First-principles data

PBEsol ΔSCF on r²SCAN geometries run on tetragonal strontium titanium oxide, substitutional palladium impurity at the titanium site, charge 0, atom: Sr with 12 O at 2.66 to 2.87 Å and 1 Pd at 3.36 Å, 3.4 Å from the defect (remark: such values missed their lab check, which had only other elements) finished: core-level Sr 3d binding-energy shift (relative to the perfect crystal) = 0.06 eV